{"formula": "MnFeB2", "sg": "P21/m", "case": "+0.5% biaxial strain in the (001) plane", "xc": "PBEsol", "theoretical E_g [eV]": 0.00}
{"formula": "HfSe2", "case": "2D slab, -0.8% biaxial strain in its plane", "xc": "PBE", "strain-induced change in total energy [meV atom⁻¹]": 1.474, "mean in-plane 2D stress (positive = tensile) [N/m]": -0.720}
{"formula": "WTi3Si2Ge2", "sg": "Pm", "case": "-2.4% biaxial strain in the (001) plane", "xc": "PBEsol", "V/N [Å³/atom]": 14.6}
{"formula": "ordered Ga0.5Al0.5Sb", "sg": "C2/m", "xc": "PBE", "minimum optical phonon frequency ω_min at the Γ point (imaginary modes negative) [cm⁻¹]": 36.44}
{"formula": "Ag5CuSn2", "sg": "Pmm2", "xc": "PBE", "density of states N(E) averaged over approximately E_F ± 0.2 eV [states/eV per atom]": 0.294}
{"formula": "Mn2Pt3C", "sg": "P4332", "xc": "PBE", "max. atomic spin moment m_s [μB]": 3.600}
{"formula": "TiTaMo6", "sg": "P4/mmm", "case": "+1% uniaxial strain along [100]", "xc": "EAM (force field)", "strain-induced change in total energy [meV atom⁻¹]": 1.360, "σ (uniaxial, tension positive) [GPa]": 2.753}
{"formula": "CaMnSnO4", "sg": "Imma", "case": "+3% uniaxial strain along [100], other dimensions held", "xc": "PBE", "max. atomic spin moment m_s [μB]": 4.441, "strain-induced change in total energy [meV atom⁻¹]": 7.271, "σ (uniaxial, tension positive) [GPa]": 5.716}